Simulation summary

Formula	Space group	Theory	Result
cubic AgAlGaNi	F4̄3m, #216	PBEsol	elastic modulus C44 51.82 GPa; unscreened plasma energy averaged over polarisation directions 7.143 eV; bulk resistivity × MFP, directional mean 9.997 10⁻¹⁶ Ω m²; Hill-averaged Poisson ratio 0.413
trigonal OSc₂Ti₆	P3̄m1, #164	MACE-MPA-0 (machine-learned potential)	elastic modulus C44 52.11 GPa; Hill-averaged Poisson ratio 0.330; vL (polycrystal) 6.145 km/s; polycrystalline transverse sound velocity 3.098 km/s; elastic Debye temperature θD 403.3 K
tetragonal Al₅CuZr	P4/mmm, #123	PET-OMAD-S (machine-learned potential)	elastic modulus C44 45.30 GPa; Hill-averaged Poisson ratio 0.296; vL (polycrystal) 6.122 km/s; polycrystalline transverse sound velocity 3.292 km/s; elastic Debye temperature θD 430.7 K
trigonal O₆PbRe₂	P3̄1m, #162	SevenNet-l3i5 (machine-learned potential)	elastic modulus C44 19.22 GPa; Hill-averaged Poisson ratio 0.384; vL (polycrystal) 3.308 km/s; polycrystalline transverse sound velocity 1.435 km/s; elastic Debye temperature θD 196.9 K
trigonal GeSiW	P3₂12, #153	PBEsol	elastic modulus C44 121.9 GPa; Hill-averaged Poisson ratio 0.243; vL (polycrystal) 5.871 km/s; polycrystalline transverse sound velocity 3.418 km/s; elastic Debye temperature θD 467.4 K
Ni5Au	P4/mmm	EAM (force field)	elastic modulus C44 80.62 GPa; Hill-averaged Poisson ratio 0.338; vL (polycrystal) 4.447 km/s; polycrystalline transverse sound velocity 2.201 km/s; elastic Debye temperature θD 321.4 K
hexagonal AsBGaN	P6̄m2, #187	rev-vdW-DF2	elastic modulus C44 6.40 GPa; Hill-averaged Poisson ratio 0.252
trigonal Al₂Ga₂PSb₃	P3m1, #156	PBEsol	elastic modulus C44 26.12 GPa; Hill-averaged Poisson ratio 0.268; empirically predicted hardness HV 4.822 GPa; vL (polycrystal) 4.667 km/s; polycrystalline transverse sound velocity 2.628 km/s; elastic Debye temperature θD 292.1 K